* tetragonal TlF (P4/nmm, #129), ion: F, by: vacancy, directions: 3: a learned potential (on structures that it relaxed and DFT didn't) MLIP migration energy for three-dimensional vacancy-mediated F diffusion 0.59 eV